When CrPd4Au4 (I4/mmm) is calculated with HSE06 (remark: not the ground state), the net moment is 0.46 μB/atom. We ran r2SCAN on NiPt$_{2}$Fe(100) surface (I-4m2, tetragonal) (7.4 Å film) and found that its net moment is 1.25 μB/atom. We ran PBEsol on the (010) surface of V2Se3 (Cm) (5.2 Å film) and found that its net moment is 0.35 μB/atom. When NbV3Se8 (Imm2) is calculated with rVV10, the net moment is 0.30 μB/atom. We ran PBEsol on AlCu$_{3}$Ti$_{2}$(100) surface (Cmmm, orthorhombic) (6.2 Å film) and found that its net moment is 0.29 μB/atom. We ran rVV10 on a nanosheet of CoMnTe$_{2}$ (P-4m2, tetragonal) (2 layers) (remark: doubtful) and found that its net moment is 0.51 μB/atom. When the (001) surface of CaMn4Ge6 (I-42m) (13.1 Å film) is calculated with r2SCAN, the net moment is 0.97 μB/atom. When Co$_{6}$PdFe$_{2}$ (C2/m, monoclinic) is calculated with HSE06, the net moment is 2.02 μB/atom. When RhTiCoSe$_{4}$ (Cm, monoclinic) is calculated with PBEsol, the net moment is 0.08 μB/atom. When CaNd2Ni4Ga2 (C2/m) is calculated with r2SCAN, the net moment is 0.74 μB/atom. When NiLaSrO$_{4}$ (I4mm, tetragonal) is calculated with optPBE-vdW, the net moment is 0.04 μB/atom. We ran vdW-DF2 on NbTaCr$_{2}$F$_{12}$ (I4/mmm, tetragonal) and found that its net moment is 0.25 μB/atom. When Co$_{2}$P$_{2}$O$_{7}$(110) surface (C2/m, monoclinic) (5.0 Å film) is calculated with r2SCAN, the net moment is 0.55 μB/atom. When a (0001) film of VSn2 (about 7 Å thick, with Pb for the outermost Sn) is calculated with PBEsol, the net moment is 0.92 μB/atom. When AuCu3-type Sn$_{3}$U is calculated with PBEsol (remark: not the ground state; doubtful), the net moment is 0.31 μB/atom. We ran r2SCAN on Co$_{2}$Fe$_{5}$Mn (Cmm2, orthorhombic) and found that its net moment is 2.61 μB/atom. We ran AM05 on PdCo$_{5}$(110) surface (P4/mmm, tetragonal) (5.4 Å film) and found that its net moment is 1.53 μB/atom. We ran PBEsol on Pt$_{4}$Fe$_{3}$Ti$_{2}$(001) surface (C2/m, monoclinic) (23.0 Å film) and found that its net moment is 0.86 μB/atom. When Cr$_{2}$FeSe$_{4}$ (C2/m, monoclinic) is calculated with PBEsol+SOC, the net moment is 1.32 μB/atom. We ran PBEsol on Cu$_{2}$PtFe (P4mm, tetragonal) and found that its net moment is 0.74 μB/atom. When a (100) film of MgLa2P2 (about 12 Å thick (on the ordered crystal's own axes), with Sm for the outermost La) is calculated with PBEsol, the net moment is 0.80 μB/atom. When orthorhombic perovskite RuCaO$_{3}$ is calculated with PBEsol, the net moment is 0.21 μB/atom. When Ni$_{5}$Fe$_{3}$ (Cmmm, orthorhombic) is calculated with PBEsol, the net moment is 1.38 μB/atom. We ran PBEsol on a (001) film of Ni4Al (about 7 Å thick, with In for the outermost Al) and found that its net moment is 0.24 μB/atom. When VK$_{2}$Cl$_{3}$F (Immm, orthorhombic) is calculated with LDA+U (remark: not the ground state), the net moment is 0.43 μB/atom. When the (11-20) surface of CoNi4Cu3 (P3m1) (4.9 Å film) is calculated with PBEsol, the net moment is 0.55 μB/atom. We ran HSE12s on Sn$_{2}$CuCo(11-20) surface (P-6m2, hexagonal) (6.0 Å film) and found that its net moment is 0.47 μB/atom. We ran PBEsol on Fe$_{6}$Ti$_{7}$ (R-3m, rhombohedral) and found that its net moment is 0.40 μB/atom. When CoBa$_{2}$N$_{2}$(001) surface (I4/mmm, tetragonal) (6.3 Å film) is calculated with r2SCAN, the net moment is 0.59 μB/atom. We ran HISS on the (110) surface of MnFe2PtNi2 (P4mm) (5.6 Å film) (remark: not the ground state; doubtful: the cells may be in different spin or electronic states, so their differences needn't come from the stated change) and found that its net moment is 2.13 μB/atom. We ran r2SCAN on Ga$_{2}$Co$_{2}$Sr(100) surface (P4/nmm, tetragonal) (4.2 Å film) and found that its net moment is 0.49 μB/atom. We ran PBEsol on SnNiMn(11-20) surface (P6$_{3}$/mmc, hexagonal) (4.3 Å film) and found that its net moment is 1.27 μB/atom.